We ran r2SCAN+rVV10 on the band of the Si-O stretch of OH bonded to Si (mixed with the motion of the slab's own bonds; one mode per cell) at the reacting site before the step O-HfCl3* + H2S → O-HfCl2(SH)* + HCl (earlier: HfCl4 binds at O-H and loses Cl as HCl) on (101) surface of α-cristobalite SiO2 with 4.9 Q³ silanols/nm² (1.6 nm² cell) and found that its mean length of the stretching bonds is 1.619 Å, its Cartesian force constant between the bond's two atoms (along the bond) is 27.7 eV/Å² and its share of the named motion in the band is 64 %.
When the band of the symmetric B-H stretch of BH2 bonded to C and Si (one mode per cell) at the reacting site after the step BH3(g) → BH2* + H* (at the two atoms of one dimer (bare Si and bare C)) on bare Si(001) slab with the (2×1) reconstruction (2.4 nm² cell) is calculated with r2SCAN+rVV10 (remark: the product may have lower forms), the mean length of the stretching bonds is 1.198 Å and the Cartesian force constant between the bond's two atoms (along the bond) is 21.0 eV/Å².
We ran rev-vdW-DF2 on the band of the antisymmetric Ti-Cl stretch of Cl bonded to Ru and Ti (one mode per cell) at the reacting site after the step TiCl4 → TiCl3* + Cl* on uncovered (0001) face of ruthenium (1.0 nm² cell) (remark: the product may have lower forms) and found that its mean length of the stretching bonds is 2.337 Å.
When the band of the symmetric Si-C stretch of CH3 bonded to Si (one mode per cell) at the reacting site before the step O-SiMe3* + Al2Me6 → O-Al2Me5* + SiMe4 (earlier: SiMe3(NMe2) binds at O-H and loses NMe2 as HNMe2) on hydroxylated α-Al2O3(0001), with 15.3 bridging OH per nm² (1.4 nm² cell) is calculated with r2SCAN+rVV10, the mean length of the stretching bonds is 1.882 Å, the Cartesian force constant between the bond's two atoms (along the bond) is 13.7 eV/Å² and the share of the named motion in the band is 61 %.
We ran r2SCAN+rVV10 on the band of the C-C stretch of CH3 bonded to C (mixed with the N-C stretch of CH3 bonded to N; one mode per cell) at the reacting site after the step N-Hf(NH2)(NEtMe)2* + NH3 → N-Hf(NH2)2(NEtMe)* + HNEtMe (earlier: Hf(NEtMe)4 binds at N-H and loses NEtMe as HNEtMe, then NH3 replaces the grafted group's NEtMe with NH2, releasing HNEtMe) on β-Si3N4(0001) with 6.0 NH2 and 6.0 NH per nm² (1.5 nm² cell) (remark: the product may have lower forms) and found that its mean length of the stretching bonds is 1.517 Å, its Cartesian force constant between the bond's two atoms (along the bond) is 19.2 eV/Å² and its share of the named motion in the band is 40 %.
We ran PBEsol on the band of the O-H stretch of OH bonded to Ga and In (one mode per cell) at the reacting site after the step O-H* + AlMe3 → O-AlMe2* + CH4 on amorphous InGaZnO4 with a surface OH density of 6.9 nm⁻² (1.2 nm² cell) (remark: one small patch, and a learned potential made the glass; the product may have lower forms) and found that its mean length of the stretching bonds is 0.974 Å.
When the band of the Al-N stretch of NH2 bonded to Al (one mode per cell) at the reacting site after the step N-H* + SiMe3(NMe2) → N-SiMe3* + HNMe2 on AlN(10-10), with one NH2 on each top Al and one H on each top N (0.9 nm² cell) is calculated with r2SCAN+rVV10 (remark: the product may have lower forms), the mean length of the stretching bonds is 1.827 Å and the Cartesian force constant between the bond's two atoms (along the bond) is 15.5 eV/Å².
We ran PBEsol on the band of the symmetric C-H stretch of CH3 bonded to N (5 modes per cell) at the reacting site after the step Hf(NMe2)4 → Hf(NMe2)3* + NMe2* on uncovered (111) face of iridium (1.0 nm² cell) (remark: the product may have lower forms) and found that its mean length of the stretching bonds is 1.114 Å.
When the band of the symmetric Mo-O stretch of O bonded to Mo and two Zr (mixed with the skeletal bend at Zr bonded to seven O; skeletal bend at Zr bonded to six O; one mode per cell) at the reacting site after the step O-H* + MoO2Cl2 → O-MoO2Cl* + HCl on hydroxylated (001)-oriented monoclinic ZrO2 surface with 7.5 × 10¹⁴ bridging OH/cm² (1.1 nm² cell) is calculated with rev-vdW-DF2 (remark: the product may have lower forms), the mean length of the stretching bonds is 2.002 Å.
When the band of the symmetric C-H stretch of CH3 bonded to Al (one mode per cell) at the reacting site after the step AlMe3 → AlMe2* + Me* on bare Rh(111) (1.0 nm² cell) is calculated with PBEsol (remark: the product may have lower forms), the mean length of the stretching bonds is 1.104 Å.
When the band of the S-H stretch of weakly hydrogen-bonded SH2 bonded to Zn (the 3rd highest in wavenumber of 4 such; one mode per cell) on sphalerite-type ZnS(110) with a 2:1 mix of molecular and dissociated (SH + H) H2S, totaling one molecule per surface Zn (1.2 nm² cell) is calculated with PBEsol, the mean length of the stretching bonds is 1.397 Å.
When the band of the Mo-O stretch of O bonded to Mo and Ti (mixed with the Ti-O stretch of O bonded to Mo and Ti; the lower in wavenumber of 2 such; one mode per cell) at the reacting site after the step MoO2Cl2 → MoO2Cl* + Cl* on bare TiN(100) (1.2 nm² cell) is calculated with rev-vdW-DF2 (remark: the product may have lower forms), the mean length of the stretching bonds is 1.854 Å.